Simulation summary

compound, symmetry, theory, remark, energy of mixing from MgCd2S3 and MgCd2Te3 in the Imm2 structure [meV/atom]
Mg2Cd4Te5S, Cm, PBE+D3(BJ), doubtful: it includes the strain energy of another functional's geometry, 2.801